{"formula": "amorphous InGaZnO4 surface at a coverage of 6.9 OH per nm²", "case": "surface Zn atom (bonded to 4 O, and to F of the adsorbate; 1.3 Å below the adsorbate-free surface's top heavy atom) beside reacted F2 (split into F (on Ga and Zn) and F (on Ga)), θ = 0.86 nm⁻²", "xc": "HSE06 ΔSCF on r2SCAN+rVV10 geometries", "remark": "its lab check passed, but had no case like this; one small patch, and a learned potential made the glass; the surface is metastable, as it has a lower form; other products may be lower", "Zn 2p3/2 chemical shift referenced to the substrate's own Zn 2p3/2 line [eV]": 0.36}
{"formula": "bare wurtzite ZnO(10-10) surface", "case": "surface Zn atom (bonded to 3 O; 1.0 Å below the adsorbate-free surface's top heavy atom) beside the adsorbed product of the step Hf(NEtMe)4 → Hf(NEtMe)3* + NEtMe*, θ = 0.75 nm⁻²", "xc": "HSE06 ΔSCF on r2SCAN+rVV10 geometries", "remark": "its lab check passed, but had no case like this; the product may have lower forms", "Zn 2p3/2 chemical shift referenced to the substrate's own Zn 2p3/2 line [eV]": 0.76}